DFT results

compound	case	functional	remark	σ$_{xx}$ of the identically strained bulk (x ∥ 4.89 Å in-plane lattice vector, tensile > 0) [GPa]	σ$_{22}$ for bulk material strained to match the film (axis 2 in-plane and perpendicular to the 4.89 Å cell edge, tension positive) [GPa]	absolute off-diagonal in-plane stress σ$_{xy}$ of the equally strained bulk crystal (x ∥ 4.89 Å lattice vector) [GPa]	in-plane surface stress τ in the direction of the 4.89 Å cell vector (positive in tension) [N/m]	transverse surface stress (90° to the 4.89 Å cell axis, tensile > 0) [N/m]	shear surface stress along the 4.89 Å cell edge (absolute value) [N/m]
isolated slab with 6 metal-atom layers built from bulk P42/nmc HfO$_{2}$ in the (001) orientation	orientation referred to a 3.6 Å × 3.6 Å × 5.2 Å cell, in-plane strain ε$_{xx}$ = ε$_{yy}$ = -3%, uncovered faces	r2SCAN+rVV10	not checked against measurements	-20.92	-20.92	0.05	4.32	4.32	6.16